{"formula": "C2Cl4N3P", "sg": "Cmcm", "case": "at 2 GPa", "xc": "rVV10", "remark": "without LO-TO splitting", "top optical phonon [cm-1]": 1489}
{"formula": "ZnGeO3", "sg": "P21/m", "xc": "optB88-vdW", "remark": "doubtful", "hole mass (harmonic mean over directions) [m_e]": 2.181}
{"formula": "Fe4AuGeC2", "sg": "P-6m2", "xc": "PBEsol", "density of states within about 0.2 eV of the Fermi level [states/eV per atom]": 0.777, "spin polarisation near the Fermi level [%]": -58.41, "shear modulus (Hill average) [GPa]": 60.85, "Young's modulus (Hill average) [GPa]": 166.8, "elastic constant C11 [GPa]": 309.3, "elastic constant C12 [GPa]": 174.7}
{"formula": "Kr", "sg": "P63/mmc", "case": "at 4 GPa", "xc": "r2SCAN+rVV10", "mean electron mass [m_e]": 0.37, "lab value": "Kr (solid, Fm-3m) at ambient pressure: electron mass 0.5 m_e (from Wannier series of methyl iodide impurity, impurity absorption spectra)"}
{"formula": "YAuPd4", "sg": "F-43m", "xc": "PBEsol", "energy of formation [eV/atom]": -0.59}
{"formula": "MgHg4SeTe4", "sg": "R3m", "xc": "LDA", "calculated band gap [eV]": 0.00}
{"formula": "Ti3CrN2", "sg": "Imma", "xc": "PBEsol", "net moment [μB/atom]": 0.14}
{"formula": "Sc2IrCoGa4", "sg": "Amm2", "xc": "SCAN+rVV10", "density of states within about 0.2 eV of the Fermi level [states/eV per atom]": 0.625}
{"formula": "Fe3Pt2Pd5", "sg": "P4/mmm", "xc": "WC", "density of states within about 0.2 eV of the Fermi level [states/eV per atom]": 0.881, "spin polarisation near the Fermi level [%]": -30.95, "largest spin moment on one atom [μB]": 3.039}
{"formula": "C7H10O5", "sg": "P1", "xc": "rVV10", "calculated band gap [eV]": 4.51}
{"formula": "Li2CuBiS4", "sg": "Pc", "xc": "PET-MAD-S 1.6 (machine-learned potential)", "bulk modulus [GPa]": 38}
{"formula": "Ga8Al4AsPSb10", "sg": "Cm", "xc": "PET-OMAD-S (machine-learned potential)", "energy of formation [eV/atom]": -0.13}